DFT results

the gas-phase dissociative electron attachment e⁻ + PH2(NHtBu) → PH2 + NHtBu⁻ by r2SCAN-D4//ωB97X-D3(BJ) (remark: not checked against measurements) => thermochemical threshold at 0 K 2.13 eV
the gas-phase dissociative ionization e⁻ + Si(CH2tBu)Cl3 → SiCl3 + CH2tBu⁺ (rearranged) + 2 e⁻ by PBE0-D3(BJ)//ωB97X-D3(BJ) (remark: not checked against measurements) => thermochemical threshold at 0 K 10.12 eV
the gas-phase ion-pair formation e⁻ + CH3I → CH3⁺ + I⁻ + e⁻ by CCSD(T)//ωB97X-D3(BJ) (remark: not checked against measurements) => thermochemical threshold at 0 K 9.18 eV
gas-phase ion-pair formation e⁻ + CF3COMe → CF3⁻ + CH3CO⁺ + e⁻, parent molecule: 1,1,1-trifluoroacetone by PBE0-D3(BJ)//ωB97X-D3(BJ) (remark: not checked against measurements) => thermochemical threshold at 0 K 9.00 eV
the gas-phase dissociative electron attachment e⁻ + CF3CH2CH3 → CH3CH2CF2 + F⁻, parent molecule: 1,1,1-trifluoropropane by CCSD(T)//ωB97X-D3(BJ) (remark: not checked against measurements) => thermochemical threshold at 0 K 2.12 eV
gas-phase dissociative ionization e⁻ + SnMe3(NMe2) → SnMe2(NMe2) + CH3⁺ + 2 e⁻ by PBE0-D3(BJ)//ωB97X-D3(BJ) (remark: not checked against measurements) => thermochemical threshold at 0 K 12.68 eV
gas-phase dissociative electron attachment e⁻ + Si(vinyl)3 → Si(vinyl)2⁻ + C2H3 by B2GP-PLYP-D3(BJ)//ωB97X-D3(BJ) (remark: not checked against measurements) => thermochemical threshold at 0 K 2.06 eV
gas-phase dissociative ionization e⁻ + La(OMe)3 → La(OMe)2⁺ + OCH3 + 2 e⁻ by B2GP-PLYP-D3(BJ)//ωB97X-D3(BJ) (remark: not checked against measurements) => thermochemical threshold at 0 K 9.41 eV
SiO(g) + e⁻ → Si(g) + O⁻(g) by B2GP-PLYP-D3(BJ)//ωB97X-D3(BJ) (remark: not checked against measurements) => thermochemical threshold at 0 K 6.73 eV
dissociative electron attachment to gas-phase PbBr2 yielding PbBr⁻ + Br by B2GP-PLYP-D3(BJ)//ωB97X-D3(BJ) (remark: not checked against measurements) => thermochemical threshold at 0 K 1.68 eV
the gas-phase dissociative ionization e⁻ + RhBr(CO) → Rh(CO)⁺ + Br + 2 e⁻ by r2SCAN-D4//ωB97X-D3(BJ) (remark: not checked against measurements) => thermochemical threshold at 0 K 10.97 eV
reaction SiH3SiH(g) + e⁻ → Si(SiH3)⁺(g) + H⁻(g) + e⁻ by B2GP-PLYP-D3(BJ)//ωB97X-D3(BJ) (remark: not checked against measurements) => thermochemical threshold at 0 K 10.19 eV
gas-phase electron-impact dissociative ionization e + CF2ICF2I → CF2ICFI⁺ + F + 2e, parent molecule: tetrafluoro-1,2-diiodoethane by PBE0-D3(BJ)//ωB97X-D3(BJ) => thermochemical threshold at 0 K 12.71 eV
gas-phase dissociative ionization e⁻ + SbH(NHMe)2 → Sb(NHMe)2 + H⁺ + 2 e⁻ by B2GP-PLYP-D3(BJ)//ωB97X-D3(BJ) (remark: not checked against measurements) => thermochemical threshold at 0 K 16.24 eV
electron-induced heterolysis GeCl(OH)3 → GeCl(OH)2⁺ + OH⁻ in the gas phase by CCSD(T)//ωB97X-D3(BJ) (remark: not checked against measurements) => thermochemical threshold at 0 K 10.62 eV
the gas-phase dissociative ionization e⁻ + IrMe(CO)2 → Ir(CO)2⁺ + CH3 + 2 e⁻ by r2SCAN-D4//ωB97X-D3(BJ) (remark: not checked against measurements; a ground state's spin is unsure) => thermochemical threshold at 0 K 10.88 eV